DFT results

YSc4S4 (space group C2/m)
functional: r²SCAN
elastic constant (C44): 40.2 GPa
elastic constant (C55): 40.5 GPa
elastic constant (C66): 69.8 GPa
elastic constant (C15): 0.5 GPa
elastic constant (C25): -8.1 GPa
elastic constant (C35): 22.7 GPa

GaIn6Zn (space group No. 38)
functional: r²SCAN
interband ε2 (3 eV): 4.5
interband ε2 (5 eV): 0.98

C24H20N2O6 (space group P-1)
functional: r2SCAN+rVV10
volume: 9.1 Å³ per atom

La6SeS5 (space group C2/m)
functional: r2SCAN+rVV10
resistivity times mean free path along worst axis: 16.1 ×10⁻¹⁶ Ω m²